Computed values

GGA-PBEsol run on InScSSe (R3m) (remark: without LO-TO splitting) finished: maximum zone-center phonon frequency (no LO-TO splitting) = 293 cm⁻¹
r²SCAN run on SnMg2O4 (Cmc21) finished: cell volume per atom = 10.7 A^3/atom
DFT-LDA run on SnZrO4 (P212121) (remark: doubtful: it includes the strain energy of another functional's geometry) finished: E_form = -2.90 eV per atom
HSE run on Al2YSc3N6 (P-3m1) finished: calculated min. direct gap = 2.167 eV
HSE run on chalcopyrite CuInS2 (I-42d), -1.5% biaxial strain in the (001) plane finished: calculated min. direct gap = 1.211 eV [lab value: unstrained CuInS2 (chalcopyrite, I-42d): band gap 1.5 eV]
PET-OMAD-S (machine-learned potential) run on ordered Mg0.2Cd0.8Se (I-4m2) finished: lowest optical phonon frequency at Γ (imaginary shown as negative) = 32.84 cm⁻¹
rev-vdW-DF2 run on rock-salt BaTe (Fm-3m), -1.5% biaxial strain in the (110) plane finished: ΔE vs. the undeformed cell = 3.647 meV atom⁻¹, direction-averaged in-plane stress σip (positive for tension) = -0.917 GPa
OFR2 run on WPd2In (P4/mmm) finished: electronic DOS in a window of about ±0.2 eV centered on the Fermi energy = 0.620 states/eV per atom
r²SCAN run on WMoSn (I4/mmm), -1% biaxial strain in the (001) plane finished: cell volume per atom = 18.5 A^3/atom
HSE run on ordered CaZn0.75Hg0.25As (P1) finished: calculated E_gap = 0.90 eV
HSE run on Nb2Hf2CN (Cmmm) finished: cell volume per atom = 14.7 A^3/atom
HSE run on MnAlSn (Pnma), -0.8% biaxial strain in the (001) plane finished: calculated min. direct gap = 1.924 eV, ΔE vs. the undeformed cell = 1.127 meV atom⁻¹, direction-averaged in-plane stress σip (positive for tension) = -1.542 GPa